Compound & Case & Theory & Remark & C_Q (e²qQ/h) of ¹⁷O [MHz] & η (EFG) \\
\hline
amorphous InGaZnO4 of low density (5.24 g/cm³) & O atom (bonded to 2 Ga and 1 Zn; 3.61 Å from the defect) at an O vacancy (charge 0; the missing O was bonded to 1 Ga and 2 Zn; nearest metals Ga at 1.6 Å, Zn at 1.7 Å, Zn at 2.1 Å, Zn at 2.9 Å and Ga at 3.0 Å) & r2SCAN & such values missed their lab check; a learned potential made the glass; includes a lasting rearrangement of the glass & -4.02 & 0.81 \\